Computed values

MoCu3S4 in P-43m, #215 by DFT (r2SCAN) → calculated band gap Eg of the nonmetallic spin channel 1.59 eV
Ag3Na4KF12 in Im-3, #204 by DFT (r2SCAN) → calculated band gap Eg of the nonmetallic spin channel 2.31 eV
Na3ReBr8 in C222 by r2SCAN+rVV10 → calculated band gap Eg of the nonmetallic spin channel 1.56 eV
BaCuPuO5 in C2/c by DFT (r2SCAN) → calculated band gap Eg of the nonmetallic spin channel 1.09 eV
IrNiYb2O6 in C2/m, #12 by r2SCAN+U → calculated band gap Eg of the nonmetallic spin channel 2.33 eV
Os2CoBa4O12 in R-3m, #166 by r2SCAN+U → calculated band gap Eg of the nonmetallic spin channel 1.74 eV
Ba4Pa3VO12 in Im-3m by DFT (r2SCAN) → calculated band gap Eg of the nonmetallic spin channel 4.35 eV
RhCu3F8 in C222, #21 by DFT (r2SCAN) → calculated band gap Eg of the nonmetallic spin channel 2.27 eV
Mg3KCs4F12 in Im-3m, #229 by DFT (r2SCAN) → calculated band gap Eg of the nonmetallic spin channel 8.34 eV
Cm6ZrO12 in R-3, #148 by DFT (r2SCAN) → calculated band gap Eg of the nonmetallic spin channel 4.30 eV
Mn4AgLa3O12 in P2, #3 by r2SCAN+U → calculated band gap Eg of the nonmetallic spin channel 2.49 eV
Ca3SbO6 in R-3, #148 by DFT (r2SCAN) → calculated band gap Eg of the nonmetallic spin channel 4.66 eV
Mn4AgS8 in F-43m, #216 by DFT (r2SCAN) → calculated band gap Eg of the nonmetallic spin channel 0.57 eV
CuCeRbBr6 in P-1, #2 by r2SCAN+rVV10 → calculated band gap Eg of the nonmetallic spin channel 2.28 eV
Rh3Ba4O10 in P21/c, #14 by DFT (r2SCAN) → calculated band gap Eg of the nonmetallic spin channel 1.79 eV
MnNaCs2Br6 in P-3m1, #164 by r2SCAN+U+rVV10 → calculated band gap Eg of the nonmetallic spin channel 3.83 eV